{"formula": "monoclinic Ba2TeO5", "sg": "No. 5", "xc": "DFT (r2SCAN)", "average QTAIM atomic volume of Ba [Å^3]": 27.0, "average QTAIM atomic volume of Te [Å^3]": 10.6, "average QTAIM atomic volume of O [Å^3]": 18.0}
{"formula": "tetragonal Cr12Ga2Zn3S24", "sg": "No. 119", "xc": "DFT (r2SCAN)", "volume magnetization μ_0M [T]": 0.19}
{"formula": "CsBrF4", "sg": "Immm", "xc": "DFT (r2SCAN)", "shortest Br–F distance [Å]": 1.91, "shortest Cs–F distance [Å]": 3.00}
{"formula": "orthorhombic RhYSb", "sg": "No. 62", "xc": "DFT (r2SCAN)", "Re ε_r at 633 nm wavelength": 5.5, "optical dielectric constant (imaginary part, 633 nm)": 13}
{"formula": "hexagonal InCuZr", "sg": "No. 189", "xc": "DFT (r2SCAN)", "spectral reflectance R(λ) at 450 nm [%]": 52, "spectral reflectance R(λ) at 550 nm [%]": 52, "spectral reflectance R(λ) at 633 nm [%]": 53, "spectral reflectance R(λ) at 650 nm [%]": 53}
{"formula": "orthorhombic LiBr·H2O", "sg": "No. 51", "xc": "hybrid DFT (HSE06)", "computed energy gap [eV]": 5.79}
{"formula": "rhombohedral Ni3Cr2SbP6O24", "sg": "No. 146", "case": "recoil-free γ-ray resonance absorption by antimony-121", "xc": "DFT (r2SCAN)", "Sb isomer shift relative to InSb [mm/s]": 9.16, "Sb quadrupole coupling constant [mm/s]": -0.14, "EFG V_zz (Sb) [×10²¹ V/m²]": 0.31, "electric field gradient asymmetry η at the antimony nucleus": 0.00}
{"formula": "triclinic Ag2BaSiSeS3", "sg": "No. 1", "xc": "DFT (r2SCAN)", "effective mass of electrons at an angle of 3° to [101] [m₀]": 0.21, "effective mass of electrons at an angle of 4° to [011] [m₀]": 0.28, "effective mass of electrons at an angle of 6° to [110] [m₀]": 0.44}
{"formula": "CaLaNiFeO6", "sg": "Pc", "xc": "r2SCAN+U", "average QTAIM atomic volume of Ca [Å^3]": 11.4, "average QTAIM atomic volume of La [Å^3]": 16.7, "average QTAIM atomic volume of Ni [Å^3]": 7.7, "average QTAIM atomic volume of Fe [Å^3]": 6.4, "average QTAIM atomic volume of O [Å^3]": 11.5}
{"formula": "Cu2Au2Zn3", "sg": "R-3m", "xc": "DFT (r2SCAN)", "interband contribution to ε_2 at 3 eV": 10, "interband contribution to ε_2 at 5 eV": 4.8}
{"formula": "K2ZrS4", "sg": "Pbca", "xc": "r2SCAN+rVV10", "electron band mass [m₀]": 6.60}
{"formula": "Cs2RbGe2Br7", "sg": "C2/m", "xc": "r2SCAN+rVV10 shifted to the HSE06 gap", "RI (λ = 589 nm, ⊥ ab plane)": 2.28, "refractive index for 589 nm light polarised parallel to the a-axis": 2.46, "index of refraction along b at a wavelength of 589 nm": 2.50}
{"formula": "monoclinic Ga11CuCo4", "sg": "No. 10", "xc": "DFT (r2SCAN)", "d ln M/d ln V": 5.05, "modulus of hydrostatic compression [GPa]": 111}
{"formula": "MnCoIr6", "sg": "P4/mmm", "xc": "DFT (r2SCAN)", "average QTAIM atomic volume of Mn [Å^3]": 8.9, "average QTAIM atomic volume of Co [Å^3]": 9.2, "average QTAIM atomic volume of Ir [Å^3]": 15.3}
{"formula": "tetragonal MoY2O6", "sg": "No. 136", "xc": "DFT (r2SCAN)", "EFG V_zz (Y) [×10²¹ V/m²]": 5.95, "electric field gradient asymmetry η at the yttrium nucleus": 0.31, "EFG V_zz (Mo) [×10²¹ V/m²]": 4.24, "electric field gradient asymmetry η at the molybdenum nucleus": 0.04, "absolute value of eQV_zz/h at the molybdenum nucleus [MHz]": 2.25, "highest zero-field quadrupole resonance frequency of the Mo nuclei [MHz]": 0.676}
{"formula": "Nb4CAs2", "sg": "Pbam", "xc": "DFT (r2SCAN)", "atomic volume [Å³ per atom]": 16.0}